{"compound": "GaCu2Zn", "space_group": "P4/mmm", "method": "SevenNet-l3i5 (machine-learned potential)", "shear modulus (Hill average) [GPa]": 14.23, "Young's modulus (Hill average) [GPa]": 40.94, "elastic constant C11 [GPa]": 143.5, "elastic constant C12 [GPa]": 96.74, "elastic constant C13 [GPa]": 104.3, "elastic constant C33 [GPa]": 112.8}
{"compound": "Mn1 Pb2 Sr1", "space_group": "I4/mmm, tetragonal", "method": "r2SCAN meta-GGA", "remark": "not the ground state", "density of states within about 0.2 eV of the Fermi level [states/eV per atom]": 0.451, "spin polarisation near the Fermi level [%]": 27.66, "largest spin moment on one atom [μB]": 4.177}
{"compound": "Ge2 Pb1 Te3", "space_group": "Immm, orthorhombic", "method": "GLLB-SC", "mean electron effective mass [electron masses]": 0.13}
{"compound": "Al1 Fe2 Mn1", "space_group": "I4/mmm, tetragonal", "system": "-1% biaxial strain in the (100) plane", "method": "GGA-PBEsol", "volume [Å³ per atom]": 10.8}
{"compound": "ordered Zr0.25Ti0.75O2", "space_group": "Cmmm, orthorhombic", "system": "+4.5% shear strain between [100] and [010]", "method": "GFN1-xTB (tight binding)", "hole mass (harmonic mean over directions) [m_e]": 0.889, "energy relative to the unstrained cell [meV/atom]": 2.487, "shear stress [GPa]": 1.890}
{"compound": "α-lithium nitride", "experiment": "band gap = 2.2 eV (300 K)", "method": "HSE06 hybrid DFT", "theoretical band gap [eV]": 2.04}
{"compound": "NaAg", "space_group": "Fd-3m", "method": "GGA-PBE", "theoretical band gap [eV]": 0.00}
{"compound": "ordered AlP0.5As0.5", "space_group": "P3m1, trigonal", "method": "r2SCAN meta-GGA", "volume [Å³ per atom]": 21.7}